Simulation summary

DFT-PBEsol predicts that a neutral vacancy on the barium sublattice (next to 8 Ba) in ordered Ba0.75Sr0.25 [Fm-3m, cubic] (32-atom host supercell) has a mean outward shift of the defect site's first shell of neighbours of -0.149 Å and a largest shift of a host atom of 0.187 Å.

AM05 gives a molybdenum-for-niobium substitution in ordered Ta0.5Nb0.5C [R-3m, rhombohedral] (1 of 7 replaced) a density of states within about 0.4 eV of the Fermi level of 0.339 states/eV per atom.